DFT results

According to DFT (PBEsol), the NiAsO₄ (100) surface [I4₁md, #109] (film 9.3 angstroms in thickness) has a net moment of 0.13 μB per atom.
According to DFT (PBEsol), a (112̄0) thin film of CrLaAs₂ (about 8 Å thick, orientation given in the ordered crystal's axes, with samarium in place of the outermost lanthanum) has a net moment of 1.41 μB per atom.
At the DFT (r2SCAN) level, a nanosheet of WFeO₄Cl [P4/nmm, #129] (2L) (remark: not the ground state) shows a net moment of 0.71 μB per atom.
According to DFT (PBEsol), ZnRuFeBa₃O₉ [P3m1, #156] (remark: not the ground state) has a net moment of 0.39 μB per atom.
According to rVV10, CoFCl [P21/m] has a net moment of 1.00 μB per atom.
According to LDA+U, CoAuF₆ [P1̄, #2] has a net moment of 0.50 μB per atom.
According to WC, CoCd₃O₄ [Pm3̄m, #221] (remark: not the ground state) has a net moment of 0.38 μB per atom.
At the DFT (r2SCAN) level, a (0001) thin film of Cu₂Ni₃Co (thickness ≈ 12 Å) shows a net moment of 0.57 μB per atom.
According to hybrid DFT (HSE06), the Au₂Ni (110) surface [I4/mmm, #139] (film 4.0 angstroms in thickness) has a net moment of 0.36 μB per atom.
At the hybrid DFT (HSE06) level, the AlCuF₆ (112̄0) surface [R3̄, #148] (film 7.3 angstroms in thickness) shows a net moment of 0.08 μB per atom.
At the optB88-vdW level, Al₆NiCuTi₄ [P3̄m1, #164] shows a net moment of 0.20 μB per atom.
According to DFT (r2SCAN), the FeRaLiF₆ (112̄0) surface [P312, #149] (film 10.6 angstroms in thickness) has a net moment of 0.56 μB per atom.
According to DFT (r2SCAN), MnCoPd2Ni8 [I4mm] has a net moment of 1.00 μB per atom.
At the HSE12s level, the (110) surface of Fe2CoPd3 [P4/mmm] (3.7 Å film) shows a net moment of 1.74 μB per atom.
At the r²SCAN+rVV10 level, the (11-20) surface of Co3PdNi2 [P3m1] (7.6 Å film) shows a net moment of 1.26 μB per atom.
At the v2-sregTM level, ZnCo₂Y₃ [P4/mmm, #123] shows a net moment of 0.16 μB per atom.
At the DFT (PBEsol) level, the Mn₇Nb₆ (101̄1) surface [R3̄m, #166] (film 12.4 angstroms in thickness) shows a net moment of 0.21 μB per atom.
According to DFT (PBEsol), the (010) surface of HfTiNiSi3 [Amm2] (3.7 Å film) has a net moment of 0.30 μB per atom.
According to DFT (PBEsol), GaCo₆Sc₈Ge [I4/mmm, #139] has a net moment of 0.10 μB per atom.
According to DFT (PBEsol), the Fe₃VZr₂ (101̄0) surface [P6₃/mmc, #194] (film 13.0 angstroms in thickness) (remark: doubtful) has a net moment of 0.42 μB per atom.
At the DFT (r2SCAN) level, the Ga₂Co₂Sr (100) surface [P4/nmm, #129] (film 6.2 angstroms in thickness) shows a net moment of 0.52 μB per atom.
At the DFT (r2SCAN) level, the W₂VGeSi₅ (100) surface [Fmm2, #42] (film 6.8 angstroms in thickness) shows a net moment of 0.24 μB per atom.
According to vdW-DF-C09, a (001) thin film of Al₈Rh₂Fe (about 11 Å thick, orientation given in the ordered crystal's axes, with indium in place of the outermost aluminum) (remark: doubtful) has a net moment of 0.03 μB per atom.
According to optPBE-vdW, the Ga₄Co₅Cr (110) surface [P4/mmm, #123] (film 8.0 angstroms in thickness) has a net moment of 0.16 μB per atom.